First-principles data

With LC-ωPBE-D3(BJ)/SMD//B3LYP-D4, we obtain for Ge-Ge bond breaking by NH3 in aqueous germanium etching (cluster model GeH2(GeH3)-GeH3) (1 M etchant, +3 explicit H2O, direct reaction, no adduct formed) (remark: this method missed its lab check; the change with temperature is unreliable; ωB97M-V's barriers for Ge and SiGe are far above those from measured etch rates) a log10 of the per-bond transition state theory rate in s⁻¹ at 80 °C in 1 M etchant of -12.6. Calculations on substitutional As on Si sites at the Σ11 (113)[1-10] symmetric tilt grain boundary of fluorite-type NiSi2 (solute concentration at the boundary of 1 atom/0.72 nm²) with RPBE (remark: not checked against measurements) yield an effect of solute on work of separation, per solute atom, Rice-Wang (positive = cohesion-enhancing, negative = embrittling), without solute rearrangement to other surface sites of -0.82 eV. With HSE06 on r²SCAN geometries, we obtain for an In atom (bonded to 5 O; 3.25 Å from the defect) at interstitial H (charge -1; as a hydroxyl; nearest metals Ga at 2.4 Å, In at 2.6 Å, Zn at 2.7 Å, In at 2.7 Å and In at 2.9 Å) in a-InGaZnO (In:Ga:Zn = 3:1:2) (remark: such values missed their lab check, which had only other elements; a learned potential made the glass; metals trap two of the electrons, and in HSE06 such forms are almost never as stable as charge +1; includes a lasting rearrangement of the glass) a C_Q(¹¹⁵In) of 220 MHz. Calculations on a P-site vacancy (VP) in InP (charge +2, spin 1/2, about C3v symmetry, nucleus: P with 4 In at 2.51 to 2.59 Å, 5.05 Å from the atom with the most spin, mean of 3 alike) with HSE06 (remark: this charge is never the stable one; the isotropic part lacks core polarization) yield a weakest principal phosphorus-31 hyperfine coupling of -1.17 MHz, a median-magnitude eigenvalue of A(³¹P) of -2.08 MHz and a ³¹P A-tensor principal component of greatest magnitude of 14.2 MHz. With binary-encounter-Bethe (BEB) theory on Hartree-Fock orbitals with an ωB97M-V threshold, we obtain for gaseous Sc(SiMe3)Cl2 (name: dichloro(trimethylsilyl)scandium) (remark: not checked against measurements; Hartree-Fock's electronic state may differ from DFT's) a peak value of the total electron ionisation cross-section Q_ion of 21.8 Å² and a peak position of the electron-impact ionization cross section of 69 eV. Calculations on the gas-phase reaction cyclo[C(O)CH2CHCHCHCHCHCH] → cyclo[C(O)CH2CHCHCHCHCCH] + H with r²SCAN+rVV10//PBE0-D3(BJ) (remark: not checked against measurements; a species has a lower, rearranged form) yield a molar reaction enthalpy at 298 K of 382.1 kJ mol⁻¹. Calculations on the V–Xe pair (neutral atoms, isolated) (pair potential normalized to the Coulomb repulsion of the bare nuclei, lowest electronic state obtained) with scalar-relativistic r²SCAN (remark: not checked against measurements; r2SCAN's free V atom has a configuration that isn't the lowest in CCSD(T)) yield a screening function at r = 1 Å of 0.0102, a screening function at r = 1.1 Å of 0.00744, a screening function at r = 1.2 Å of 0.00549, a screening function at r = 1.3 Å of 0.00406, a screening function at r = 1.4 Å of 0.00302 and a screening function at r = 1.5 Å of 0.00225. With PBEsol, we obtain for an interstitial Zr atom (Zr_i) in anatase (TiO2) (lowest-energy state along the hop path) (remark: not checked against measurements) a lowest eigenvalue of the elastic dipole tensor in charge state +4, with the Fermi level at the VBM (positive for lattice expansion) of 25.8 eV, a second-largest principal value of the elastic dipole tensor P_ij at q = +4 with the Fermi level at the valence band edge (positive sign for expansion) of 35.9 eV and a maximum eigenvalue of the elastic dipole tensor P_ij for q = +4 and E_F = E_VBM (positive = expansive) of 37.6 eV. Calculations on the reaction SiH3(g) + H* → SiH4(g) (abstraction by a radical) at a surface Si atom at a step's edge on H-covered Si(001)-2×1 with unrebonded SB steps (4.73 nm² cell) with HSE06-D3(BJ)//r²SCAN+rVV10 (remark: r2SCAN+rVV10 missed its lab check on barriers; a barrierless path may exist) yield a TS energy vs. separated reactants of -0.30 eV and a reverse barrier height with respect to the products in their adsorbed state of 0.59 eV. With scalar-relativistic r²SCAN, we obtain for the P–Se pair (neutral atoms, isolated) (most stable electronic state found, E = 0 for the dissociated atoms) (remark: not checked against measurements) an interatomic potential at 1.1 Å of 58.79 eV, an interatomic potential at 1.2 Å of 37.35 eV, an interatomic potential at 1.3 Å of 22.45 eV, an interatomic potential at 1.4 Å of 12.32 eV, an interatomic potential at 1.5 Å of 5.624 eV and an interatomic potential at 1.6 Å of 1.329 eV. With r²SCAN, we obtain for an isolated [111] wire in vacuum, 1.27 nm in diameter, of Al (space group Fm-3m, No. 225) (55 atoms per unit cell) (remark: not checked against measurements) a per-atom excess energy E_exc vs. bulk (0 K) of 0.359 eV/atom and an effective surface energy γ_eff at 0 K (excess energy per nominal area) of 1.15 J/m2. Calculations on the gas-phase dissociation SiF2(NHMe)⁺ → SiF(NHMe)⁺ + F with ωB97M-V//ωB97X-D3(BJ) (remark: not checked against measurements) yield a ΔE of dissociation at 0 K of 6.25 eV. With transition-state theory on PBEsol with r²SCAN+rVV10's prefactor, we obtain for a single Mo adatom at a close-packed step on Mo(110) with 50% W in the edge row, at every other site (remark: the same calculation in r2SCAN+rVV10 missed its lab check on barriers; the added element's arrangement is assumed) a step-edge diffusion hop rate per path along the lower side of the step at 25 °C of 1.3 s⁻¹, a step-edge diffusion hop rate per path along the lower side of the step at 100 °C of 420 s⁻¹, a step-edge diffusion hop rate per path along the lower side of the step at 250 °C of 290000 s⁻¹ and a step-edge diffusion hop rate per path along the lower side of the step at 400 °C of 1.1e+07 s⁻¹. With transition-state theory on optB88-vdW//r²SCAN+rVV10, we obtain for bis(ethylcyclopentadienyl)ruthenium adsorbed on a full inhibitor layer of tris(dimethylamino)(methyl)silane (bound by SiMe(NMe2)3 + H* → SiC5H15N2* + C2H7N; 1.4 per nm²) on amorphous SiO2 with 4.1×10¹⁴ OH/cm² (A = 1.45 nm², P = 10 Pa) (remark: not checked against measurements; one patch of a glass that a learned potential made; the slab has a lower form; with estimated vibrations) a log10(equilibrium coverage) of the molecularly adsorbed species at 250 °C, as a fraction of sites and with reactions neglected of -4.0. With LAK on r²SCAN geometries, we obtain for a Ga atom (bonded to 4 O; 3.90 Å from the defect) (the higher in coupling of 2 such) at an O vacancy holding one H (charge -1; as H on metal; the missing O was bonded to 3 Ga; nearest metals Ga at 1.5 Å, Ga at 1.6 Å, Ga at 2.1 Å, Ga at 2.7 Å and Ga at 3.4 Å) in amorphous In-Ga-Zn oxide (In:Ga:Zn = 1:4:1) (remark: such values missed their lab check; a learned potential made the glass; metals trap two of the electrons, and in HSE06 such forms are almost never as stable as charge +1) a ⁷¹Ga QCC (C_Q) of 23.2 MHz. Calculations on the gas-phase reaction CoCp(CO) + C6H5OH → CoH(OC6H5)Cp(CO) (second reactant: a molecular model of a phenolic hydroxyl; surface modeled: an oxidised carbon mask, or a resist) with PW6B95-D3(BJ)//ωB97X-D3(BJ) (remark: not checked against measurements) yield an enthalpy barrier at 298 K with respect to the free reactants on the singlet potential energy surface of 97.9 kJ mol⁻¹.